DFT results

At the BLYP level, Ga$_3$AgSc$_2$ in No. 25 (at 16 GPa) shows a computed VBM–CBM gap of 0.00 eV. At the r2SCAN+D4 level, ordered Ga$_{0.5}$Al$_{0.5}$N in No. 166 shows a computed VBM–CBM gap of 2.66 eV. At the BEEF-vdW level, PbSrSO$_6$ in No. 149 (on the lattice of SrGeSO6) shows a computed VBM–CBM gap of 2.78 eV. At the GGA-PBEsol level, AuIn4 in Ccce shows a computed VBM–CBM gap of 0.00 eV. At the GGA-PBEsol level, GeSi2 in Imma shows a computed VBM–CBM gap of 0.38 eV. According to GGA-PBEsol, SnGa$_2$Te in No. 122 has a computed VBM–CBM gap of 0.00 eV. According to HSE06 hybrid DFT, In4AlP4Sb in Imm2 (-0.75% uniaxial strain along [010]) has a computed VBM–CBM gap of 0.96 eV. At the HSE12s level, Zn$_3$Pt$_2$Nb in No. 123 shows a computed VBM–CBM gap of 0.00 eV. According to r2SCAN meta-GGA, In$_2$AgNiPd in No. 156 (at 12 GPa) has a computed VBM–CBM gap of 0.00 eV. At the PBE0 level, Ca$_2$BaSeO$_6$ in No. 148 (+2% biaxial strain in the (0001) plane) shows a computed VBM–CBM gap of 5.18 eV. At the HSEsol level, NiRuSi$_2$ in No. 99 shows a computed VBM–CBM gap of 0.00 eV. At the vdW-DF2 level, Ca2Zn3S4Se in I-4m2 shows a computed VBM–CBM gap of 1.63 eV. According to SG4, SnIn$_2$Cu$_3$Au$_3$Pd$_3$ in No. 2 has a computed VBM–CBM gap of 0.00 eV. According to HSEsol, MgCd2S3 in Cmc21 has a computed VBM–CBM gap of 2.81 eV. According to GGA-PBEsol, ordered Ti$_3$Al$_{0.5}$In$_{0.5}$N in No. 225 has a computed VBM–CBM gap of 0.00 eV. At the HSE06 hybrid DFT level, ordered RbCd$_{0.5}$Zn$_{0.5}$Sb in No. 187 shows a computed VBM–CBM gap of 0.50 eV. According to DFT-LDA, RhNa$_2$CsCl$_6$ in No. 148 (on the lattice of CsAg2RhCl6) has a computed VBM–CBM gap of 1.80 eV. According to HSE06 hybrid DFT, SnAg$_2$MgSSe$_3$ in No. 8 has a computed VBM–CBM gap of 1.16 eV. At the DD-RSH-CAM level, Ag$_2$CaGeS$_4$ in No. 23 (-0.75% uniaxial strain along [100]) shows a computed VBM–CBM gap of 1.84 eV. According to HSE06 hybrid DFT, ordered AlAs$_{0.5}$Sb$_{0.5}$ in No. 156 has a computed VBM–CBM gap of 0.99 eV. According to HSE06+D3, ordered MgBr$_{0.5}$I$_{1.5}$ in No. 6 (+3% uniaxial strain along [010], other dimensions held) has a computed VBM–CBM gap of 4.49 eV. At the HSE06 hybrid DFT level, MgAuSb in F-43m (on the lattice of MgPtSb) shows a computed VBM–CBM gap of 0.00 eV. At the GGA-PBEsol level, InK$_4$I$_3$Br$_2$ in No. 12 shows a computed VBM–CBM gap of 2.58 eV. According to GGA-PBEsol, BeAg2SnS4 in I-4 has a computed VBM–CBM gap of 0.85 eV.